Ti3VS6 (No. 148) / DFT-PBEsol / crystallographic density Dx 3.891 g/cm^3 / average nearest-neighbor distance 2.386 Å / unit cell dimension a 5.795 Å / cell parameter along the c axis 17.03 Å / mean V-site bond distance (CN = 6) 2.372 Å